Simulation summary

TASK gives Li2TlAsO4 [I-42m] a hole eff. mass (directional harmonic avg.) of 1.123 m₀.
GLLB-SC predicts that tetragonal Ba4SSe3 [P4/mmm] has a hole eff. mass (directional harmonic avg.) of 0.614 m₀.